crystal & space group & system & theory & remark & result \\
\hline
Z-phase TaCrN & P4/nmm & +0.5% equibiaxial strain in (100) & HISS & without LO-TO splitting & top zone-centre optical mode 628 cm-1 \\
cubic IrPtSi & F$\bar{4}$3m & - & r²SCAN & - & ΔH$_f$ -0.74 eV per atom \\
La2Rh4NiPtB2 & I4/mmm & - & r²SCAN & - & crystal density 10.44 g cm⁻³; avg. NN distance r$_{NN}$ 2.272 angstrom; cell length a 6.070 angstrom; c-axis length 8.329 angstrom; average nearest-neighbor distance at the 2-coordinate Pt site 2.170 angstrom \\
Li2LuYSe4 & P2/m & - & GGA-PBEsol & - & ΔH$_f$ -1.69 eV per atom \\
monoclinic LaY$_2$Tl$_3$Se$_6$ & C2/m & - & r²SCAN & - & mean clamped-ion dielectric constant 7.126; n$_∞$ (orientational average) 2.670 \\
trigonal RbGeO$_6$I & P312 & - & HSE & - & calculated smallest direct gap 4.861 eV \\
cubic TaPtTl & F$\bar{4}$3m & - & HLE17 & - & hole conductivity effective mass (directional harmonic mean) 0.127 mₑ \\
trigonal silver aluminium oxide (AgAlO$_2$) & P3m1 & - & HSE & - & calculated smallest direct gap 3.438 eV \\